1. GaSb (gallium(III) antimonide) (I$\bar{4}$m2, #119), (100) surface plane, 11.1 Å film: PBE electron work function 4.41 eV; vs expt.: GaSb (F-43m): work function 4 eV (single crystal, (100) face, p-type)
2. BiSbSeTe$_{2}$, Ti incorporated on the Bi sublattice (Ti$_{\mathrm{Bi}}$) in a sheet, 1 in 4: PBE (remark: doubtful: the moment doesn't fit the electron count, so bands are partly filled on this k-mesh) theoretical widest band gap in the vicinity of the Fermi level 0.597 eV, theoretical energy gap between occupied and unoccupied states 0.000 eV
3. hcp metallic silver, (0001) surface plane, 21.1 Å film: SCC-DFTB (tight binding) DOS within ~0.2 eV of E$_{F}$ 0.344 states/eV per atom
4. In2AlP2As (P3m1), (11-20) surface, 6.1 Å film: SCAN valence band maximum below the vacuum level 5.49 eV